DFT results

amorphous In-Ga-O with In:Ga = 2:1, Ga atom (bonded to 6 O; 3.69 Å from the defect) at interstitial H (charge +1; as a hydroxyl; nearest metals Ga at 2.5 Å, Ga at 2.6 Å, Ga at 2.6 Å, In at 2.8 Å and In at 2.9 Å) by HSE06 on r2SCAN geometries (remark: such values missed their lab check; a learned potential made the glass) -> quadrupole coupling C_Q of ⁷¹Ga 24.5 MHz
S-site-doped 2H-WS$_2$ (P63/mmc) with an atomic ratio Cl/(S + Cl) of 1.56% (5.7×10²⁰ cm⁻³), bulk layered structure, periodically repeated neutral impurities, r2SCAN+rVV10 lattice of the pure host, spin-orbit coupling not included by r2SCAN on r2SCAN+rVV10 geometries (remark: the same calculation in HSE06 missed its lab check) -> optical effective mass (undoped host with as many electrons in rigid bands) 0.603 m_e, unscreened plasma energy (undoped host with as many electrons in rigid bands) 1.15 eV
gaseous WCp2, name: bis(cyclopentadienyl)tungsten by ωB97X-D3(BJ) -> shortest W-C distance (center to ligand) 2.227 Å, longest W-C distance (center to ligand) 2.340 Å, Cp-W-Cp angle 177 degrees
RhCl⁻ + Br dissociation channel of electron attachment to an isolated RhClBr molecule by PBE0-D3(BJ)//ωB97X-D3(BJ) (remark: not checked against measurements) -> thermochemical threshold energy at 0 K 1.23 eV
AlN (wurtzite), Lu content 16.7% of cation sites, (0001) film, in-plane biaxial strain +2%, a single quasi-random Al$_{40}$Lu$_8$N$_{48}$ configuration, best (lowest) unconstrained path found for reversing P in 48 f.u. by GGA-PBEsol (remark: not checked against measurements) -> switching barrier 64.4 meV per formula unit
4H-silicon carbide in #186, Mg dopant on a Si site (MgSi), 4H polytype, charge -1, spin 1/2, on the quasi-cubic site of Si, about Cs symmetry, nucleus: Si with 4 C at 1.85 to 1.89 Å, 1.85 Å from the atom with the most spin, mean of 2 alike by r2SCAN on HSE06 geometries (remark: the isotropic part lacks core polarization) -> isotropic ²⁹Si hyperfine coupling a 25.4 MHz, axial ²⁹Si hyperfine coupling b (A∥ = a + 2b) 0.74 MHz
a free-standing (110) film of 8 cation layers cut from tetragonal (P42/nmc) HfO2, indexed on a 3.6 × 3.6 × 5.2 Å cell, bare by PBEsol on r2SCAN+rVV10 geometries (remark: not checked against measurements) -> energy of the crystal that it was cut from relative to the bulk monoclinic (P21/c) phase 134.8 meV per cation
Ta(CH$_3$)$_3$Cl$_2$ surface species on a TaSi$_2$(10-12) slab with silicon termination by r2SCAN+rVV10//rev-vdW-DF2 (remark: the same calculation in rev-vdW-DF2 missed its lab check) -> adsorption energy (negative if bound) -1.26 eV, formation energy (against Ta(s), CH4(g), HCl(g) and H2(g)) -0.48 eV